melt-quenched amorphous InGaZnO₄ (quench rate 270 K/ps), O atom (bonded to 2 In and 1 Zn; 3.81 Å from the defect) at interstitial H (charge +1; as a hydroxyl; nearest metals In at 2.4 Å, In at 2.6 Å, Zn at 2.8 Å, Zn at 2.8 Å and Ga at 2.8 Å); LAK on r²SCAN geometries (remark: such values missed their lab check; a learned potential made the glass); oxygen-17 quadrupolar coupling C_Q 5.25 MHz
amorphous In-Ga-Zn-O (In:Ga:Zn = 1:1:2), O atom (bonded to 1 Ga and 2 Zn; 3.44 Å from the defect) at an O vacancy holding one H (charge -1; as H on metal; the missing O was bonded to 2 Ga and 1 Zn; nearest metals In at 1.8 Å, Zn at 2.1 Å, Ga at 2.7 Å, In at 3.0 Å and Ga at 3.1 Å); LAK on r²SCAN geometries (remark: such values missed their lab check; a learned potential made the glass; it may ionize in a larger cell; metals trap two of the electrons, and in HSE06 such forms are almost never as stable as charge +1); oxygen-17 quadrupolar coupling C_Q 5.26 MHz
Ga₂O₃ with an amorphous structure, O atom (neighbours Ga at 1.89 Å (which has 5 O), Ga at 1.90 Å (4 O), Ga at 1.93 Å (4 O); 3.84 Å from the defect) at an O vacancy (charge +2; the missing O was bonded to 3 Ga; nearest metals Ga at 1.7 Å, Ga at 2.0 Å, Ga at 2.0 Å, Ga at 3.0 Å and Ga at 3.5 Å); HSE06 on r²SCAN geometries (remark: such values missed their lab check; a learned potential made the glass; includes a lasting rearrangement of the glass); oxygen-17 quadrupolar coupling C_Q 7.05 MHz; EFG tensor asymmetry 0.26
amorphous In-Ga-Zn-O (In:Ga:Zn = 5:1:6), O atom (bonded to 4 In at 2.14 to 2.30 Å), quenched sample no. 3, free of defects; HSE06 on r²SCAN geometries (remark: such values missed their lab check; a learned potential made the glass); oxygen-17 quadrupolar coupling C_Q 3.13 MHz
amorphous In-Ga-Zn-O (In:Ga:Zn = 3:1:1), O atom (bonded to 2 In, 1 Ga and 1 Zn; 3.89 Å from the defect) at interstitial H (charge +1; as a hydroxyl; nearest metals In at 2.4 Å, In at 2.5 Å, In at 2.6 Å, Ga at 3.1 Å and In at 3.1 Å); LAK on r²SCAN geometries (remark: such values missed their lab check; a learned potential made the glass; the sign means little, as η is near 1); oxygen-17 quadrupolar coupling C_Q -1.67 MHz
amorphous In-Ga-Zn-O (In:Ga:Zn = 5:1:3), O atom (neighbours In at 2.07 Å (which has 5 O), In at 2.09 Å (6 O), In at 2.20 Å (6 O); 3.6 Å from the defect) at an O vacancy (charge 0; the missing O was bonded to 2 In, 1 Ga and 1 Zn; nearest metals In at 1.6 Å, In at 2.0 Å, Zn at 2.5 Å, Ga at 2.8 Å and Zn at 3.6 Å); r2SCAN (remark: such values missed their lab check; a learned potential made the glass); oxygen-17 quadrupolar coupling C_Q 3.20 MHz; EFG tensor asymmetry 0.58
In₂O₃ with an amorphous structure, O atom (of a hydroxyl; neighbours In at 2.23 Å (which has 6 O), In at 2.28 Å (6 O), In at 2.29 Å (6 O); H at 0.986 Å; 0.99 Å from the defect) at interstitial H (charge +1; as a hydroxyl; nearest metals In at 2.9 Å, In at 2.9 Å, In at 2.9 Å, In at 3.1 Å and In at 3.1 Å); HSE06 on r²SCAN geometries (remark: such values missed their lab check; a learned potential made the glass); oxygen-17 quadrupolar coupling C_Q -5.44 MHz; EFG tensor asymmetry 0.26
amorphous In-Ga-Zn-O (In:Ga:Zn = 4:2:3), O atom (bonded to 3 In and 1 Ga; to 3 In without the defect; 3.32 Å from the defect) at an O vacancy (charge +2; the missing O was bonded to 2 In, 1 Ga and 1 Zn; nearest metals Zn at 1.8 Å, Ga at 2.5 Å, In at 2.6 Å, In at 2.7 Å and Zn at 3.5 Å); LAK on r²SCAN geometries (remark: such values missed their lab check; a learned potential made the glass; the structure isn't a minimum in HSE06); oxygen-17 quadrupolar coupling C_Q 1.10 MHz
amorphous In-Ga-O with In:Ga = 3:1, O atom (bonded to 4 In at 2.10 to 2.30 Å), quenched sample no. 3, free of defects; r²SCAN with semicore states (remark: such values missed their lab check; a learned potential made the glass); oxygen-17 quadrupolar coupling C_Q 2.66 MHz
amorphous In-Ga-Zn oxide (In:Ga:Zn = 4:1:1), O atom (bonded to 4 In at 2.09 to 2.36 Å), defect-free, quenched sample 3; r²SCAN with semicore states (remark: such values missed their lab check; a learned potential made the glass); oxygen-17 quadrupolar coupling C_Q 2.44 MHz
amorphous In-Ga-Zn-O (In:Ga:Zn = 1:3:2), O atom (bonded to 1 In, 1 Ga and 1 Zn; 3.29 Å from the defect) at an O vacancy holding two H (charge +2; as one H on metal and a hydroxyl; the missing O was bonded to 1 In, 1 Ga and 2 Zn; nearest metals Ga at 1.7 Å, Zn at 2.1 Å, Zn at 2.3 Å, In at 2.8 Å and Ga at 3.5 Å); LAK on r²SCAN geometries (remark: such values missed their lab check; a learned potential made the glass); oxygen-17 quadrupolar coupling C_Q 4.75 MHz
amorphous Ga-Zn-O with Ga:Zn = 5:1, O atom (bonded to 4 Ga; 3.31 Å from the defect) at an O vacancy (charge 0; the missing O was bonded to 2 Ga and 2 Zn; nearest metals Ga at 1.5 Å, Ga at 1.7 Å, Zn at 2.5 Å, Zn at 2.6 Å and Ga at 3.3 Å); LAK on r²SCAN geometries (remark: such values missed their lab check; a learned potential made the glass); oxygen-17 quadrupolar coupling C_Q -2.77 MHz
amorphous In-Ga-O with In:Ga = 1:5, O atom (bonded to 1 In and 2 Ga; 2.37 Å from the defect) at an O vacancy (charge +2; the missing O was bonded to 1 In and 3 Ga; nearest metals In at 2.0 Å, Ga at 2.2 Å, Ga at 2.4 Å, Ga at 2.8 Å and Ga at 3.3 Å); HSE06 on r²SCAN geometries (remark: such values missed their lab check; a learned potential made the glass; includes a lasting rearrangement of the glass); oxygen-17 quadrupolar coupling C_Q 5.79 MHz
amorphous In-Ga-Zn-O (In:Ga:Zn = 2:2:1), O atom (bonded to 2 In and 2 Ga; 3.33 Å from the defect) at interstitial H (charge +1; as a hydroxyl; nearest metals Ga at 2.4 Å, Ga at 2.4 Å, In at 2.9 Å, In at 3.1 Å and Ga at 3.1 Å); LAK on r²SCAN geometries (remark: such values missed their lab check; a learned potential made the glass); oxygen-17 quadrupolar coupling C_Q 4.08 MHz
amorphous In-Ga-Zn-O (In:Ga:Zn = 3:1:2), O atom (bonded to 1 In, 1 Ga and 2 Zn at 1.87 to 2.30 Å), quenched sample no. 1, free of defects; HSE06 on r²SCAN geometries (remark: such values missed their lab check; a learned potential made the glass; the sign means little, as η is near 1); oxygen-17 quadrupolar coupling C_Q 2.92 MHz
amorphous In-Ga-Zn-O (In:Ga:Zn = 3:2:1), O atom (bonded to 1 In and 2 Ga at 1.82 to 2.22 Å), quenched sample no. 2, free of defects; HSE06 on r²SCAN geometries (remark: such values missed their lab check; a learned potential made the glass); oxygen-17 quadrupolar coupling C_Q 5.69 MHz
amorphous In-Ga-Zn-O (In:Ga:Zn = 1:3:6), O atom (bonded to 1 Ga and 2 Zn at 1.80 to 1.96 Å), quenched sample no. 1, free of defects; LAK on r²SCAN geometries (remark: such values missed their lab check; a learned potential made the glass); oxygen-17 quadrupolar coupling C_Q 4.12 MHz
amorphous In-Ga-Zn-O (In:Ga:Zn = 2:1:2), O atom (bonded to 2 In and 2 Zn; 3.26 Å from the defect) at an O vacancy holding one H (charge -1; as H on metal; the missing O was bonded to 3 In; nearest metals In at 2.1 Å, In at 2.1 Å, In at 2.2 Å, Ga at 3.3 Å and In at 3.3 Å); LAK on r²SCAN geometries (remark: such values missed their lab check; a learned potential made the glass; metals trap two of the electrons, and in HSE06 such forms are almost never as stable as charge +1); oxygen-17 quadrupolar coupling C_Q 3.24 MHz
amorphous In-Ga-Zn-O (In:Ga:Zn = 2:1:3), O atom (bonded to 2 In and 2 Ga; 3.72 Å from the defect) at an O vacancy (charge +2; the missing O was bonded to 2 In, 1 Ga and 1 Zn; nearest metals In at 2.2 Å, Ga at 2.3 Å, In at 2.3 Å, Zn at 2.9 Å and Zn at 3.4 Å); LAK on r²SCAN geometries (remark: such values missed their lab check; a learned potential made the glass; includes a lasting rearrangement of the glass); oxygen-17 quadrupolar coupling C_Q -1.57 MHz
amorphous In-Zn-O with In:Zn = 5:1, O atom (bonded to 1 In and 3 Zn; 3.64 Å from the defect) at interstitial H (charge +1; as a hydroxyl; nearest metals Zn at 2.6 Å, In at 2.7 Å, Zn at 2.8 Å, In at 2.9 Å and In at 3.2 Å); HSE06 on r²SCAN geometries (remark: such values missed their lab check; a learned potential made the glass); oxygen-17 quadrupolar coupling C_Q -2.75 MHz
amorphous In-Ga-Zn oxide (In:Ga:Zn = 1:1:4), O atom (bonded to 2 In and 2 Zn; 3.20 Å from the defect) at interstitial H (charge -1; as H on metal; nearest metals Zn at 1.6 Å, Zn at 1.9 Å, Zn at 2.6 Å, Zn at 2.8 Å and Zn at 2.9 Å); r2SCAN (remark: such values missed their lab check; a learned potential made the glass; usually not the lowest form at this charge; includes a lasting rearrangement of the glass); oxygen-17 quadrupolar coupling C_Q 1.87 MHz; EFG tensor asymmetry 0.84
amorphous Ga-Zn-O with Ga:Zn = 2:1, O atom (bonded to 1 Ga and 3 Zn at 1.86 to 2.09 Å), quenched sample no. 1, free of defects; HSE06 on r²SCAN geometries (remark: such values missed their lab check; a learned potential made the glass); oxygen-17 quadrupolar coupling C_Q 2.41 MHz
amorphous Ga-Zn-O with Ga:Zn = 1:1, O atom (bonded to 3 Ga; 3.19 Å from the defect) at an O vacancy holding two H (charge +2; as one H on metal and a hydroxyl; the missing O was bonded to 2 Ga and 2 Zn; nearest metals Ga at 1.8 Å, Zn at 2.6 Å, Zn at 2.9 Å, Ga at 3.0 Å and Zn at 3.1 Å); r2SCAN (remark: such values missed their lab check; a learned potential made the glass); oxygen-17 quadrupolar coupling C_Q 5.83 MHz; EFG tensor asymmetry 0.07
amorphous In-Zn-O with In:Zn = 1:1, O atom (of a hydroxyl; neighbours In at 2.25 Å (which has 5 O), In at 2.31 Å (5 O), In at 2.50 Å (5 O); H at 0.973 Å; 0.97 Å from the defect) at interstitial H (charge -1; as a hydroxyl; nearest metals In at 2.6 Å, Zn at 2.6 Å, In at 2.6 Å, Zn at 2.7 Å and In at 2.9 Å); LAK on r²SCAN geometries (remark: such values missed their lab check; a learned potential made the glass; it may ionize in a larger cell; metals trap two of the electrons, and in HSE06 such forms are almost never as stable as charge +1); oxygen-17 quadrupolar coupling C_Q -6.68 MHz; EFG tensor asymmetry 0.43